Task: estimate the HSE06+D3(BJ) result for ZrTiSe4 [P2/m] (-1% uniaxial strain along [010]).
Answer: E_strain 0.918 meV per atom and uniaxial stress (tension positive) -1.282 GPa

Q: What does DFT-r2SCAN give for ZrAuCu4 [F-43m] (+1.6% biaxial strain in the (111) plane, other dimensions held) (remark: without LO-TO splitting)?
A: The highest Γ-point phonon frequency is 307 cm^-1.

Q: What does DFT-r2SCAN give for tetragonal Ti₂Au [I4/mcm, no. 140]?
A: The out-of-plane (c-axis) ρλ product is 8.141 10⁻¹⁶ Ω m².

Task: estimate the DFT-HSE06 result for rhombohedral cesium dibromoiodate(I) [R-3m, no. 166] (remark: without LO-TO splitting).
Answer: highest Γ-point phonon frequency 167 cm^-1

Task: estimate the r²SCAN-L result for hexagonal RuGe [P6/mmm, no. 191].
Answer: average volume per atom 16.9 Å³ per atom

Task: estimate the DFT-HSE06 result for CdCN2 [R-3m] (+1.2% shear strain between [11-20] and [1-100]) (remark: without LO-TO splitting).
Answer: highest Γ-point phonon frequency 2058 cm^-1

Q: What does DFT-PBEsol give for orthorhombic Ge₄SSe₃ [Pmmm, no. 47] (remark: without LO-TO splitting)?
A: The highest Γ-point phonon frequency is 191 cm^-1.

Task: estimate the SevenNet-0+D3(BJ) (machine-learned potential) result for orthorhombic Tl₄O₄Cl₂IBr [Fmm2, no. 42].
Answer: formation energy -0.75 eV per atom